{"formula": "WCoSi", "sg": "No. 91", "xc": "DFT-r2SCAN", "ρ_calc [g/cm^3]": 12.41, "energy above the convex hull of competing phases [meV per atom]": 59, "cohesive energy (E_coh) [eV per atom]": 6.11, "DOS(EF) [per eV per atom]": 0.58}
{"formula": "Ag3F8", "sg": "No. 12", "xc": "DFT-HSE06", "calculated energy band gap [eV]": 1.0}
{"formula": "TbPt3Ge4", "sg": "No. 12", "xc": "DFT-r2SCAN", "volume per atom [Å³/atom]": 18}
{"formula": "ordered Mg0.5Zn0.5TiO3", "sg": "No. 2", "xc": "DFT-r2SCAN", "remark": "the crystal is unstable", "energy released on reacting with solid Si [eV per Si atom]": 2.51}
{"formula": "Be9Al2As8", "sg": "P-4", "xc": "diffusion Monte Carlo on cohesion (with LDA's fixed nodes)", "diffusion Monte Carlo cohesive energy [eV per atom]": 3.39}
{"formula": "HfReC2", "sg": "No. 194", "xc": "DFT-PBE", "volume per atom [Å³/atom]": 11}
{"formula": "Ba2LuNbO6", "sg": "No. 225", "xc": "DFT-HSE06", "calculated energy band gap [eV]": 4.6}
{"formula": "Zr2PTe2", "sg": "R-3m", "xc": "r2SCAN+rVV10", "ρ_calc [g/cm^3]": 6.19, "energy above the convex hull of competing phases [meV per atom]": -24, "cohesive energy (E_coh) [eV per atom]": 5.39, "DOS(EF) [per eV per atom]": 0.34}